{"formula": "unsupported (011) nanosheet comprising 8 cationic layers of m-ZrO₂ (P21/c)", "case": "with 2 H2O taken up on each face per 38 Å² cell", "xc": "r2SCAN+rVV10", "remark": "not checked against measurements", "spacing between cation layers 1 and 2 (counted from the surface, mean of both faces) [Å]": 1.566, "spacing between cation layers 2 and 3 (counted from the surface, mean of both faces) [Å]": 2.127, "spacing between cation layers 3 and 4 (counted from the surface, mean of both faces) [Å]": 1.578, "spacing between cation layers 4 and 5 (counted from the surface, mean of both faces) [Å]": 2.142}